First-principles data

- (11-23)-oriented Zr3N surface (R-3c): r2SCAN DFT-r2SCAN adsorption energy of atomic hydrogen -1.522 eV
- (001)-oriented AlFe2Th surface (Pmma): r2SCAN DFT-r2SCAN adsorption energy of atomic hydrogen -0.773 eV, E_ads of CO (r2SCAN) -1.94 eV, r²SCAN adsorption energy difference ΔE_H − ΔE_CO 1.17 eV
- RaCa2Pt (Cmcm), (010) surface: r2SCAN DFT-r2SCAN adsorption energy of atomic hydrogen -0.59 eV, E_ads of CO (r2SCAN) -1.653 eV, r²SCAN adsorption energy difference ΔE_H − ΔE_CO 1.06 eV
- Hf9Mo4Si (P63/mmc), (10-10) surface: r2SCAN DFT-r2SCAN adsorption energy of atomic hydrogen -1.44 eV
- (0001)-oriented AlCo2Ge2 surface (P-3m1): r2SCAN DFT-r2SCAN adsorption energy of atomic hydrogen 0.064 eV, E_ads of CO (r2SCAN) -1.05 eV, r²SCAN adsorption energy difference ΔE_H − ΔE_CO 1.11 eV
- (10-12)-oriented Hf2CaP3 surface (P-3m1): r2SCAN DFT-r2SCAN adsorption energy of atomic hydrogen 0.21 eV
- (001)-oriented Ag2Li3 surface (P4/mmm): r2SCAN DFT-r2SCAN adsorption energy of atomic hydrogen -0.765 eV
- Au2Pd3Ba (Cmmm), slab: large: r2SCAN (remark: −0.47 eV and −0.61 eV on other faces) DFT-r2SCAN adsorption energy of atomic hydrogen -0.82 eV
- (111)-oriented Cu6YO8 surface (Fm-3m): r2SCAN DFT-r2SCAN adsorption energy of atomic hydrogen -1.59 eV
- Co4Ga3Ge (Im-3m), (110) surface, slab: large: r2SCAN DFT-r2SCAN adsorption energy of atomic hydrogen -0.39 eV, DFT-r2SCAN adsorption energy of atomic sulfur -1.54 eV, r2SCAN adsorption energy of H relative to that of S 1.15 eV
- Zr8C3N4 (C2/m): r2SCAN DFT-r2SCAN adsorption energy of atomic hydrogen -0.94 eV
- (001)-oriented triclinic WCuO4 surface (P-1): r2SCAN DFT-r2SCAN adsorption energy of atomic hydrogen -0.93 eV
- (011)-oriented AlOsZr surface (Amm2), slab: large: r2SCAN DFT-r2SCAN adsorption energy of atomic hydrogen -0.917 eV
- (011)-oriented PtPdGe2 surface (P2_1/m): r2SCAN DFT-r2SCAN adsorption energy of atomic hydrogen -0.258 eV, E_ads of CO (r2SCAN) -0.75 eV, r²SCAN adsorption energy difference ΔE_H − ΔE_CO 0.49 eV
- (0001)-oriented ZrB surface (R-3m): r2SCAN DFT-r2SCAN adsorption energy of atomic hydrogen -1.29 eV
- (130)-oriented Nb3GeC surface (Cmcm): r2SCAN DFT-r2SCAN adsorption energy of atomic hydrogen -1.092 eV